First-principles data

We ran r2SCAN on Sn diffusion along the Σ7 (21-30)[0001] symmetric tilt grain boundary in hcp Ru (remark: this method missed its lab check) and found that its energy barrier for migration along [0001] of the pair formed by Sn on a Ru site and a Ru vacancy is 2.46 eV, its energy barrier for migration along [4-510] of the pair formed by Sn on a Ru site and a Ru vacancy is 3.38 eV, its barrier to tin migration by an interstitial or interstitialcy mechanism along [0001] is 1.97 eV and its barrier to tin migration by an interstitial or interstitialcy mechanism along [4-510] is 3.28 eV.